Within HSE06 on r2SCAN geometries, an O atom (bonded to 1 In and 2 Ga at 1.85 to 2.10 Å) (the higher in coupling of 2 such) in amorphous InGaZnO4 (defect-free, quenched sample 2) (remark: such values missed their lab check; a learned potential made the glass) is found to have a ¹⁷O quadrupole coupling constant (C_Q) of 5.39 MHz.
Within r2SCAN meta-GGA, an O atom (bonded to 1 Ga and 3 Zn at 1.93 to 2.09 Å) in a-InGaZnO (In:Ga:Zn = 1:3:6) (defect-free, melt-quenched sample 1) (remark: such values missed their lab check; a learned potential made the glass; the sign means little, as η is near 1) is found to have a ¹⁷O quadrupole coupling constant (C_Q) of -1.27 MHz and a ηQ of 0.92.
An O atom (bonded to 3 Ga; 2.87 Å from the defect) (the higher in coupling of 2 such) at an O vacancy (charge 0; the missing O was bonded to 2 In and 1 Ga; nearest metals Ga at 1.6 Å, In at 1.9 Å, In at 2.4 Å, Ga at 3.0 Å and Ga at 3.4 Å) in amorphous In-Ga oxide (In:Ga = 1:2) was studied in r2SCAN meta-GGA (remark: such values missed their lab check; a learned potential made the glass), where its ¹⁷O quadrupole coupling constant (C_Q) equals 6.38 MHz and its ηQ equals 0.12.
An O atom (bonded to 4 Zn; 2.66 Å from the defect) at interstitial H (charge -1; as H on metal; nearest metals Zn at 1.7 Å, Zn at 1.7 Å, In at 2.6 Å, Zn at 2.8 Å and Zn at 3.0 Å) in amorphous In-Zn-O with In:Zn = 1:3 was studied in r2SCAN meta-GGA (remark: such values missed their lab check; a learned potential made the glass; usually not the lowest form at this charge; includes a lasting rearrangement of the glass), where its ¹⁷O quadrupole coupling constant (C_Q) equals 2.45 MHz and its ηQ equals 0.39.
Within LAK on r2SCAN geometries, an O atom (bonded to 2 In and 1 Zn at 1.88 to 2.07 Å) in amorphous In-Ga-Zn oxide (In:Ga:Zn = 2:1:1) (defect-free, quenched sample 5) (remark: such values missed their lab check; a learned potential made the glass) is found to have a ¹⁷O quadrupole coupling constant (C_Q) of 4.18 MHz.
An O atom (bonded to 1 In, 1 Ga and 2 Zn at 1.81 to 2.59 Å) in a-InGaZnO (In:Ga:Zn = 1:1:4) (defect-free, melt-quenched sample 2) was studied in r2SCAN with semicore states (remark: such values missed their lab check; a learned potential made the glass), where its ¹⁷O quadrupole coupling constant (C_Q) equals 2.08 MHz.
Within HSE06 on r2SCAN geometries, an O atom (bonded to 2 In and 2 Zn at 1.96 to 2.31 Å) in a-InGaZnO (In:Ga:Zn = 3:1:2) (defect-free, melt-quenched sample 1) (remark: such values missed their lab check; a learned potential made the glass; the sign means little, as η is near 1) is found to have a ¹⁷O quadrupole coupling constant (C_Q) of -3.24 MHz.
An O atom (bonded to 2 In and 1 Ga at 1.88 to 2.06 Å) in a-InGaZnO (In:Ga:Zn = 2:2:1) (defect-free, melt-quenched sample 5) was studied in r2SCAN meta-GGA (remark: such values missed their lab check; a learned potential made the glass), where its ¹⁷O quadrupole coupling constant (C_Q) equals 5.65 MHz and its ηQ equals 0.12.
An O atom (bonded to 2 Ga and 2 Zn at 1.94 to 2.05 Å) in a-InGaZnO (In:Ga:Zn = 4:2:3) (defect-free, melt-quenched sample 1) was studied in r2SCAN meta-GGA (remark: such values missed their lab check; a learned potential made the glass), where its ¹⁷O quadrupole coupling constant (C_Q) equals -1.88 MHz and its ηQ equals 0.69.
Within r2SCAN with semicore states, an O atom (bonded to 2 In, 1 Ga and 1 Zn at 1.87 to 2.24 Å) in a-InGaZnO (In:Ga:Zn = 4:1:1) (defect-free, melt-quenched sample 4) (remark: such values missed their lab check; a learned potential made the glass) is found to have a ¹⁷O quadrupole coupling constant (C_Q) of 1.93 MHz.
Within r2SCAN meta-GGA, an O atom (neighbours In at 2.03 Å (which has 4 O), In at 2.08 Å (6 O), In at 2.09 Å (5 O); 2.72 Å from the defect) at an O vacancy holding one H (charge +1; as H on metal; the missing O was bonded to 4 In; nearest metals In at 2.0 Å, In at 2.1 Å, In at 2.4 Å, In at 2.4 Å and In at 3.7 Å) in non-crystalline In2O3 (remark: such values missed their lab check; a learned potential made the glass) is found to have a ¹⁷O quadrupole coupling constant (C_Q) of 4.86 MHz and a ηQ of 0.56.
An O atom (bonded to 1 In, 1 Ga and 2 Zn at 1.86 to 2.24 Å) in a-InGaZnO (In:Ga:Zn = 1:1:2) (defect-free, melt-quenched sample 6) was studied in LAK on r2SCAN geometries (remark: such values missed their lab check; a learned potential made the glass; the sign means little, as η is near 1), where its ¹⁷O quadrupole coupling constant (C_Q) equals -2.24 MHz.
Within HSE06 on r2SCAN geometries, an O atom (bonded to 4 In at 2.03 to 2.37 Å) in amorphous In-Ga-O with In:Ga = 2:1 (defect-free, melt-quenched sample 2) (remark: such values missed their lab check; a learned potential made the glass) is found to have a ¹⁷O quadrupole coupling constant (C_Q) of 2.95 MHz.
An O atom (bonded to 2 In and 1 Ga at 1.81 to 2.11 Å) (the lower in coupling of 2 such) in a-InGaZnO (In:Ga:Zn = 1:2:1) (defect-free, melt-quenched sample 2) was studied in HSE06 on r2SCAN geometries (remark: such values missed their lab check; a learned potential made the glass), where its ¹⁷O quadrupole coupling constant (C_Q) equals 5.29 MHz.
An O atom (bonded to 4 In at 2.09 to 2.40 Å) in a-InGaZnO (In:Ga:Zn = 3:1:1) (defect-free, melt-quenched sample 4) was studied in r2SCAN with semicore states (remark: such values missed their lab check; a learned potential made the glass), where its ¹⁷O quadrupole coupling constant (C_Q) equals 2.57 MHz.
An O atom (bonded to 3 In; 3.14 Å from the defect) at an O vacancy (charge +2; the missing O was bonded to 3 In and 1 Zn; nearest metals Zn at 2.3 Å, In at 2.3 Å, In at 2.4 Å, In at 2.7 Å and Zn at 3.1 Å) in a-InGaZnO (In:Ga:Zn = 10:1:1) was studied in HSE06 on r2SCAN geometries (remark: such values missed their lab check; a learned potential made the glass), where its ¹⁷O quadrupole coupling constant (C_Q) equals 6.43 MHz.